DFT-PBEsol predicts that wurtzite AlN (space group P63mc) (on the lattice of GaN) has a lowest optical phonon at the zone centre (negative if imaginary) of 233.2 cm⁻¹, a mean electronic relative permittivity of 4.754, a long-wavelength refractive index (mean over directions) of 2.180 and a birefringence (extraordinary less ordinary index) of 0.059. In the lab, unstrained AlN (P63mc) shows an electronic permittivity of 4.6 and a refractive index of 2.15 (infrared).

GFN1-xTB (tight binding) gives wurtzite indium phosphide (external pressure of 1 GPa) a lowest optical phonon at the zone centre (negative if imaginary) of 43.87 cm⁻¹.

PET-OMat-S (machine-learned potential) predicts that AuSn₂Sb₂ (space group C222) has a lowest optical phonon at the zone centre (negative if imaginary) of 27.01 cm⁻¹.

PET-OMAD-S (machine-learned potential) predicts that ordered W₀.₄Mo₀.₆ (space group Fmmm) has a lowest optical phonon at the zone centre (negative if imaginary) of 84.86 cm⁻¹.

DFT-PBE gives ordered Mg₀.₅Cd₀.₂₅Zn₀.₂₅O (space group P4mm) a lowest optical phonon at the zone centre (negative if imaginary) of 85.70 cm⁻¹, a mean electronic relative permittivity of 4.649 and a long-wavelength refractive index (mean over directions) of 2.156.

DFT-PBEsol predicts that elpasolite (dipotassium sodium hexafluoroaluminate) ((110) plane strained biaxially by +2%) has a lowest optical phonon at the zone centre (negative if imaginary) of 27.42 cm⁻¹, a mean electronic relative permittivity of 2.000 and a long-wavelength refractive index (mean over directions) of 1.414. When unstrained K2NaAlF6 (elpasolite, Fm-3m) is measured, the refractive index is 1.376 (at 589 nm).

MACE-MPA-0 (machine-learned potential) predicts that TaV₃O₈ (space group Amm2) has a lowest optical phonon at the zone centre (negative if imaginary) of 108.3 cm⁻¹.

DFT-PBE predicts that ordered In₀.₅Al₀.₅P₀.₅As₀.₅ (space group R3m) has a lowest optical phonon at the zone centre (negative if imaginary) of 71.00 cm⁻¹.

r2SCAN+D3(BJ)-ATM gives Al₅InN₆ (space group P31m) ((0001) plane strained biaxially by +3%) a lowest optical phonon at the zone centre (negative if imaginary) of 179.3 cm⁻¹.

vdW-DF-C09 gives Sc2GaN3 (space group P-3m1) (-2.25% biaxial strain in the (0001) plane) a lowest optical phonon at the zone centre (negative if imaginary) of 134.5 cm⁻¹.

DFT-PBEsol gives ScCu₂AlO₄ (space group P-3m1) a lowest optical phonon at the zone centre (negative if imaginary) of 57.06 cm⁻¹.

DFT (LDA) predicts that ordered Cd₀.₅Zn₀.₅Se₀.₅Te₀.₅ (space group Pmm2) ((001) plane strained biaxially by -2%) has a lowest optical phonon at the zone centre (negative if imaginary) of 44.34 cm⁻¹.